Computed values

r²SCAN run on La3Ti4Si2N11 (111) (P4bm) (remark: may be polar) finished: surface energy per unit area = 1.59 J/m2
r²SCAN run on Sc8O7N (104) (Pmmm) finished: surface energy per unit area = 1.18 J/m2
r²SCAN+rVV10 run on Co2AlRh3Se2S6 (01-12) (R-3m) finished: surface energy per unit area = 1.14 J/m2
r²SCAN run on Mg6CBi2 (111) (Fm-3m) finished: surface energy per unit area = 0.61 J/m2
r²SCAN run on LiSc3C (310) (Pm-3m) finished: surface energy per unit area = 1.25 J/m2
r²SCAN run on tetragonal lead titanium oxide (111) finished: surface energy per unit area = 0.92 J/m2
r²SCAN+D4 run on Ta2C (R-3m), (0001) surface finished: surface energy per unit area = 2.67 J/m2
r²SCAN+rVV10 run on Y4BiMgSe4 (310) (I4/m) finished: surface energy per unit area = 0.65 J/m2
r²SCAN run on AgCuGa2O4 (P-6m2), (11-20) surface finished: surface energy per unit area = 1.14 J/m2
r²SCAN+rVV10 run on SrCaAg2As2 (P-3m1), (11-24) surface finished: surface energy per unit area = 0.94 J/m2
r²SCAN run on LiAl2VN4 (010) (Pmn21) finished: surface energy per unit area = 1.99 J/m2
r²SCAN run on CdGa2SiN4 (0001) (R-3) finished: surface energy per unit area = 0.94 J/m2